First-principles data

* aniline adsorbed on chlorinated α-Al2O3(0001), with 5.1 terminal Cl and 5.1 bridging OH per nm², coverage 0.73 per nm², intact: HSE06-D3//r²SCAN+rVV10 (remark: not checked against measurements; distant slab atoms move, so it may depend on the cell's size; at best metastable, as a reacted form is lower in r2SCAN+rVV10) adsorption energy (negative if bound) -0.92 eV
* NO adsorbed at Ru(0001) with 1.9 nm⁻² of pre-adsorbed chd, 1.59 nm² cell, chd: 1,3-cyclohexadiene: optB88-vdW//rev-vdW-DF2 (remark: the same calculation in rev-vdW-DF2 missed its lab check on clean surfaces) adsorption energy (negative if bound) -2.99 eV
* HBr adsorbed on bare Ge(111), with adatoms and rest atoms (2×2), coverage 0.60 per nm², intact: RPBE-D3//r²SCAN+rVV10 (remark: the same calculation in r2SCAN+rVV10 missed its lab check; at best metastable, as a reacted form is lower in r2SCAN+rVV10) adsorption energy (negative if bound) -0.33 eV
* MeOH adsorbed on fluorinated bixbyite Y2O3(111), with 9.3 F per nm², molecular adsorption, coverage 0.52 nm⁻²: RPBE-D3//r²SCAN+rVV10 (remark: not checked against measurements; one of several forms of this termination) adsorption energy (negative if bound) -0.71 eV
* acetic acid adsorbed on AlN(10-10), with one NH2 on each top Al and one H on each top N, molecular adsorption, coverage 1.08 nm⁻²: rev-vdW-DF2//r²SCAN+rVV10 (remark: not checked against measurements; at best metastable, as a reacted form is lower in r2SCAN+rVV10) adsorption energy (negative if bound) -0.60 eV
* adsorbed SiH2Cl2 on clean TiC(100), molecular adsorption, coverage 0.82 nm⁻²: rev-vdW-DF2 (remark: the same calculation in r2SCAN+rVV10 missed its lab check; at best metastable, as a reacted form is lower in r2SCAN+rVV10) adsorption energy (negative if bound) -1.29 eV
* AlH2(Me-amd) adsorbed on Al-terminated Ni2Al3(10-11), Me-amd: N,N'-dimethylacetamidinate: rev-vdW-DF2 (remark: this method missed its lab check) adsorption energy (negative if bound) -2.91 eV, formation energy (against Al(s), CH4(g), NH3(g) and H2(g)) 1.19 eV
* Rh(CH2CHCH2)(CO)2 adsorbate on the RhAl(110) slab with mixed Al–Rh termination and a pre-existing adlayer of 5.9 CH3 units per nm², 1.01 nm² surface supercell: r²SCAN+rVV10//rev-vdW-DF2 (remark: the same calculation in rev-vdW-DF2 missed its lab check on clean surfaces) adsorption energy (negative if bound) -2.67 eV, change in adsorption energy from the clean surface (positive if weaker) 0.66 eV
* O3 on CH2CHCH2-precovered Rh(211) (2.8 CH2CHCH2/nm²), 1.07 nm² surface supercell: r²SCAN+rVV10//rev-vdW-DF2 (remark: the same calculation in rev-vdW-DF2 missed its lab check on clean surfaces; an adsorbed state may be short-lived; it may split as it lands; the slab's lower magnetic state isn't used) adsorption energy (negative if bound) -3.12 eV, change in adsorption energy from the clean surface (positive if weaker) 0.25 eV
* HBr adsorbed on 4H-SiC(000-1), with one H on each top C atom, coverage 1.02 per nm², intact: r²SCAN+rVV10 (remark: not checked against measurements) adsorption energy (negative if bound) -0.18 eV
* Al(CH3)3 adsorbed on Al-terminated γ-TiAl(110) precovered with 17.5 Al per nm², 1.37 nm² cell: r²SCAN+rVV10//rev-vdW-DF2 (remark: the same calculation in rev-vdW-DF2 missed its lab check on clean surfaces; an adsorbed state may be short-lived; the slab's lower magnetic state isn't used) adsorption energy (negative if bound) -0.98 eV, change in adsorption energy from the clean surface (positive if weaker) 0.22 eV
* NH2 on fluorinated rutile GeO2(110) (5.6 terminal F and 5.6 bridging F per nm²), molecular adsorption, coverage 0.93 nm⁻²: r²SCAN+rVV10 (remark: not checked against measurements; depends on the slab's thickness) adsorption energy (negative if bound) -0.30 eV
* AsH3 adsorbed on hydroxylated monoclinic HfO2(-111), with 2.3 terminal OH, 2.3 bridging OH and 2.3 H2O per nm², coverage 0.76 per nm², intact: r²SCAN+rVV10 in VASP (remark: not checked against measurements) adsorption energy (negative if bound) -0.56 eV
* HCl on nickel-terminated δ-Ni2Si(100) (axes b < a < c) with a pre-existing SiCl coverage of 3.8 per nm², 1.05 nm² surface supercell: RPBE//rev-vdW-DF2 (remark: the same calculation in rev-vdW-DF2 missed its lab check on clean surfaces) adsorption energy (negative if bound) -0.26 eV
* adsorbed SiCl3F on Si/Ti-terminated Ti5Si3(0001): RPBE//rev-vdW-DF2 (remark: the same calculation in rev-vdW-DF2 missed its lab check; the program warned about an electronic state) adsorption energy (negative if bound) -1.02 eV, formation energy (against HF(g), SiH4(g), HCl(g) and H2(g)) -4.24 eV
* H2 adsorbate on the IrAl(110) slab with mixed Al–Ir termination and a pre-existing adlayer of 8.8 CH3 units per nm², 1.02 nm² surface supercell: RPBE//rev-vdW-DF2 (remark: the same calculation in rev-vdW-DF2 missed its lab check on clean surfaces) adsorption energy (negative if bound) 0.01 eV